First-principles data

(100)-oriented δ-ZnCl2 surface, reaction Zn(NMe2)* + Cl* → Zn vacancy + ZnCl(NMe2)(g) at a top Zn atom (originally bonded to 4 Cl), 1.82 nm² cell by ωB97M-V//r2SCAN+rVV10 (remark: not checked against measurements) -> desorption energy of the volatile etch product 3.22 eV
wurtzite-type AlN with lutetium substituted on 16.7% of the cation sites, (0001) film at +3% biaxial strain, one quasi-random Al40Lu8N48 cell, uniform polarization reversal through the layered hexagonal structure by PBEsol (remark: not checked against measurements) -> activation barrier for ferroelectric switching 156.6 meV per formula unit, energy of the polarization-reversed state with respect to the starting state, for a fixed dopant arrangement 1.2 meV per formula unit, ferroelectric polarization Ps along c, half of the total reversal 2P_s 103.4 μC/cm2
a-In-Ga-O (cation ratio In:Ga = 2:1), O atom (bonded to 1 In and 2 Ga at 1.91 to 2.16 Å), defect-free, quenched sample 2 by LAK on r2SCAN geometries (remark: such values missed their lab check; a learned potential made the glass) -> nuclear quadrupole coupling constant C_Q of ¹⁷O 3.71 MHz
PMe3 adsorbed on α-cristobalite SiO2(101) with 4.9 single silanols per nm², coverage 0.61 per nm², intact by r2SCAN+rVV10 -> minimum nonbonded P(ads)···H(surf) distance 2.18 Å, largest Δd(P-C) on adsorption -0.013 Å
(0001)-oriented wurtzite AlN between shorted (111)-oriented platinum electrodes, 6 cation planes thick, fcc Pt strained to fit the film, abrupt single-domain model by r2SCAN+rVV10 (remark: the same calculation in HSE06 missed its lab check; the film is so thin that its interfaces distort its middle; an electrode reconstructed) -> electron Schottky barrier height with polarization pointing away from the interface 3.49 eV, electron injection barrier at the electrode to which the polarization points 3.52 eV, p-type Schottky barrier with polarisation pointing away from the interface 1.43 eV, hole Schottky barrier height with polarization pointing toward the interface 1.41 eV
N–Sc pair (neutral atoms, isolated), lowest electronic state found, relative to the separate atoms by scalar-relativistic Hartree-Fock (remark: not checked against measurements) -> interatomic potential at 0.9 Å 38.90 eV, interatomic potential at 1 Å 22.76 eV, interatomic potential at 1.1 Å 13.61 eV, interatomic potential at 1.2 Å 7.960 eV, interatomic potential at 1.3 Å 4.610 eV, interatomic potential at 1.4 Å 2.527 eV
baddeleyite-type HfO2, Ru at an interstitial site (Ru_i), in its lowest form at each charge by HSE06 (remark: the supercell may bias an open shell's anisotropy; not checked against measurements) -> (+1/0) charge transition level above the VBM at -1.5% hydrostatic volume change 3.900 eV, (+1/0) charge transition level above the VBM at +1.5% hydrostatic volume change 3.850 eV, (+1/0) charge transition level above the VBM at -2% biaxial strain in the (001) plane 4.077 eV, (+1/0) charge transition level above the VBM at +2% biaxial strain in the (001) plane 3.733 eV, CTL (+1/0) referenced to the valence band edge at -1% strain, uniaxial loading along [100] 3.974 eV, CTL (+1/0) referenced to the valence band edge at +1% strain, uniaxial loading along [100] 3.756 eV
amorphous In-Ga-Zn oxide (In:Ga:Zn = 2:1:1), O atom (bonded to 2 In and 2 Zn at 1.94 to 2.25 Å), defect-free, quenched sample 6 by r2SCAN with semicore states (remark: such values missed their lab check; a learned potential made the glass) -> nuclear quadrupole coupling constant C_Q of ¹⁷O 2.06 MHz
amorphous HfSiO4, one N2 molecule, at one cell's lowest site, centred 2.74 Å from the nearest atom of the undisturbed glass, closest contact N to O 2.69 Å by r2SCAN on r2SCAN+rVV10 geometries (remark: not checked against measurements; a learned potential made the glass) -> E_sol (vs. free gas, < 0 if bound) 0.25 eV
Al(CH3)-covered Al/Rh-terminated RhAl(110), 1.01 nm² cell by rev-vdW-DF2 (remark: at best metastable in rev-vdW-DF2; a forced packing, past saturation) -> work function at a coverage of 10.9 per nm² 3.96 eV, work function at a coverage of 11.9 per nm² 3.86 eV, average QTAIM (Bader) charge per adsorbate at 11.9 nm⁻² 0.62 e
the reaction CCCCC* → CCC* + C2* on Si-terminated Mo3Si(110) by harmonic transition-state theory on rev-vdW-DF2 (remark: this method missed its lab check on barriers; the barrier may be far too high, as the path may not begin at the reactant's lowest pose) -> log10 k_fwd (s⁻¹) at 200 °C -2.1, log10 k_fwd (s⁻¹) at 300 °C 0.6, log10 k_fwd (s⁻¹) at 400 °C 2.6, base-10 logarithm of the per-site reverse rate constant in s⁻¹ at 300 °C and unit coverages 5.2
CH4(ads) on a-InGaZnO4, OH site density 6.9 /nm², coverage 0.86 per nm², intact by ωB97M-V//r2SCAN+rVV10 (remark: not checked against measurements; one small patch, and a learned potential made the glass; the surface is metastable, as it has a lower form) -> adsorption energy E_ads (negative = exothermic) -0.28 eV